DFT results

Formula & Method & E$_{bind}$(N$_2$) [kJ/mol] & E$_{bind}$(CO$_2$) [kJ/mol] & Mass density [g/cc] & Limiting pore diameter [Å] \\
\hline
Cu on B in LEV-type silica with 4 Ge & the DFT code (rVV10) & 94.5 & 39.3 & 1.89 & 2.8 \\